Simulation summary

formula; case; method; remark; switching energy barrier [meV per 10-atom cell]
CuYP2S6 (monolayer, CuInP2S6-type); uniform polarization reversal at fixed lattice; DFT-LDA; not checked against measurements; 109.69